First-principles data

HfZr2Cu in P4/mmm, #123 by r2SCAN+SOC → atomic volume 20.0 A^3/atom
Sr2ZnO3 in Immm, #71 by rigid-ion Morse (force field) → atomic volume 14.4 A^3/atom
Y2AlN3 in Immm, +1.6% biaxial strain in the (010) plane by PBEsol → strain-induced change in total energy 7.272 meV/atom, average in-plane stress (σ_xx + σ_yy)/2 (tensile > 0) 5.598 GPa
Al2PSb in P-4m2 by B3LYP → calculated minimum direct energy gap 1.904 eV
Zr4InSnN2 in P-6m2, #187 by rVV10 → mean density of states in a window of roughly ±0.2 eV centred on E_F 0.469 states/eV per atom
HfPtNi2 in P4/mmm, #123 by BEEF-vdW → mean density of states in a window of roughly ±0.2 eV centred on E_F 0.311 states/eV per atom, mean Fermi speed 2.441 10⁵ m/s
Zr8Co2NiPd in P422 by AM05 → calculated E_g 0.00 eV
Y3AlN in Pm-3m, #221, -1.6% biaxial strain in the (111) plane by PBEsol → phonon contribution to the basal-plane electrical resistivity at 300 K 22.11 uOhm cm, 300 K lattice-scattering resistivity along c 22.62 uOhm cm, electron-phonon interaction constant lambda 0.206, electron mean free path at 300 K 10.33 nm
Sn3GeSe4 in Cm by LDA (remark: doubtful) → electron effective mass 0.39 m0
Hf5ZrO3 in P31m, #157 by HSE06 → calculated E_g 0.00 eV
Ni3InSn2 in P6/mmm, #191, -3% biaxial strain in the (0001) plane by r²SCAN → perpendicular strain ε_⊥ along the (0001) normal 1.726 %
Pb4Cd2Se5Te in P-3m1, -0.75% biaxial strain in the (0001) plane by r²SCAN (remark: without LO-TO splitting) → highest optical phonon frequency at Γ 157 cm⁻¹
Ta4VC2N3 in P3m1, #156 by PBEsol → formation enthalpy -0.90 eV per atom
Al5P2As3 in R3m, #160 by r²SCAN → theoretical density 3.194 g/cm^3, mean NN distance 2.406 angstrom, a-axis lattice constant 3.958 angstrom, unit-cell edge length c 48.48 angstrom, mean distance between the aluminum site and the 4 closest atoms 2.424 angstrom
Sn2Pb5Si in R3m, #160 by r²SCAN (remark: doubtful: the cell and its end members may not have kept one structure) → ΔE_mix vs. R3m SnSi3 and R3m SnPb3 86.59 meV/atom
Ge7S3Se4 in R3m by PET-OMAD-S (machine-learned potential) → lowest optical-branch frequency at the BZ center (negative for an imaginary mode) 35.16 cm⁻¹, isotropic average of the lattice thermal conductivity tensor at 300 K 1.842 W/mK, in-plane (⊥ c) lattice thermal conductivity at 300 K 2.052 W/mK, κ_L along the c axis at 300 K 1.422 W/mK, orientation-averaged phonon thermal conductivity at 300 K for isotopically pure material 1.856 W/mK
TiSHI in R3m, #160 by LDA → C13 14.14 GPa, C33 63.66 GPa, C44 13.33 GPa, Poisson's ratio (Voigt–Reuss–Hill average) 0.255
ZnHgSn2O6 in R3, #146 by HSE06 → calculated E_g 2.08 eV
ZrTaSn2S8 in C2/m, #12 by r²SCAN → formation enthalpy -0.96 eV per atom
LiSrRhF6 in P312, #149 by r2SCAN+SOC → calculated minimum direct energy gap 2.659 eV
YLu2ScO6 in P1, #1 by PBEsol → electron effective mass 0.48 m0
PoAlGaSe4 in I-4, #82 by r2SCAN+D4 → calculated minimum direct energy gap 2.105 eV
KB2TaO6 in R-3, #148 by r²SCAN → lowest optical-branch frequency at the BZ center (negative for an imaginary mode) 117.1 cm⁻¹, relative permittivity ε_r (electronic contribution, averaged over directions) 3.171, isotropically averaged refractive index n(λ → ∞) 1.781, Δn (n_e − n_o) -0.261
GaAl2As3 in C222 by PET-OMAD-S (machine-learned potential) (remark: without LO-TO splitting) → highest optical phonon frequency at Γ 369 cm⁻¹
AuCuAl2Se4 in I-4, #82 by r²SCAN → theoretical density 5.720 g/cm^3, mean NN distance 2.431 angstrom, a-axis lattice constant 5.733 angstrom, unit-cell edge length c 11.14 angstrom, mean distance between the aluminum site and the 4 closest atoms 2.406 angstrom
Ti2Bi5O12 in C2/m, #12 by r2SCAN+rVV10 → mean density of states in a window of roughly ±0.4 eV centred on E_F 0.152 states/eV per atom
Zr3Pd2PtZn3In3 in Imm2, #44 by PBEsol → mean density of states in a window of roughly ±0.4 eV centred on E_F 0.369 states/eV per atom, highest zone-center phonon frequency of the computed cell 205.5 cm⁻¹, ΔE_mix vs. F-43m ZrPtZnIn and F-43m ZrPdZnIn -1.352 meV/atom
Ta2Pd in P4/nmm, #129, +2.25% shear strain between [001] and [100] by PBEsol+DMFT → largest long-lived d-shell local moment in the paramagnetic state 0.009 μB, largest instantaneous d-shell magnetic moment 0.805 μB, quasi-particle mass in units of the bare band mass 1.005
GaAlAsSb in Pmm2, #25 by r²SCAN → calculated minimum direct energy gap 0.687 eV
SiSe2 in Cc by PET-OMAD-S (machine-learned potential) → incompressibility 19 GPa
NiRhAl3 in Cmcm, #63 by MACE-MPA-0 (machine-learned potential) → atomic volume 13.4 A^3/atom
ZnSiAs2 in R3m, #160 by HSE06 → mean density of states in a window of roughly ±0.2 eV centred on E_F 0.041 states/eV per atom